formula	case	functional	remark	(+2/+1) charge transition level above the VBM of 4H-SiC [eV]
Si vacancy near the interface of a SiO2 layer on 4H-SiC(1-100)	4-fold C-coordinated site in 4H-SiC, 1.9 Å away from interface 1	r2SCAN	one site in one model; the defect moves or rebonds away from this site; its rebonding leaves an atom further out short of a bond; the same calculation in HSE06 missed its lab check	0.68